DFT results

At the r²SCAN level, Fe1 Pb1 Sn1 (space group Ima2, No. 46) shows a mean interatomic distance between lead and its 15 nearest neighbouring atoms of 3.331 Å.